DFT results

compound, case, functional, remark, result
clean Al(111), "surface Al atom (bonded to 9 Al, and to Mo of the adsorbate; 0.1 Å above the adsorbate-free surface's top heavy atom; one of 3 alike) beside the adsorbed product of the step Mo(CO)6 → Mo(CO)5* + CO*, 0.91 nm⁻² coverage", r²SCAN on r²SCAN+rVV10 geometries, the product may have lower forms, "Bader charge of Al (ground state) 0.16 e; Bader charge of Al (with the core hole, counting its charge) -1.19 e; range of the initial-state Al 2p3/2 shifts over the like atoms (highest less lowest) 0.05 eV"
a C dangling bond (backed by three Si) with added H near the interface of SiO2 on 4H-SiC(11-20), 0.9 Å into the 4H-SiC from interface 1, HSE06 hybrid DFT, one site in one model; a lower structure may be missing; this method missed its lab check, binding energy (positive if bound) relative to interstitial H 6.8 Å into the 4H-SiC (Fermi level at the VBM of 4H-SiC) 2.79 eV; binding energy (positive if bound) relative to interstitial H 6.8 Å into the 4H-SiC (Fermi level at mid-gap of 4H-SiC) 4.36 eV; binding energy (positive if bound) relative to interstitial H 6.8 Å into the 4H-SiC (Fermi level at the CBM of 4H-SiC) 2.05 eV
the gas-phase reaction [AgEt]2 → 2 AgEt, -, PBE0-D3(BJ), not checked against measurements, dissociation enthalpy at 298 K 70.0 kJ/mol; reaction entropy at 298 K and 1 bar 144 J/(mol K)
single Sc atom on free-standing graphene with a six-atom vacancy (one ring removed) whose 6 edge atoms are substituted by N, -, rev-vdW-DF2 on r²SCAN+rVV10 geometries, the same calculation in r2SCAN+rVV10 missed its lab check, "binding energy (at its deepest site, against the free atom, positive if bound) 7.38 eV; energy relative to an adatom on the pristine sheet (at its deepest site) -5.83 eV"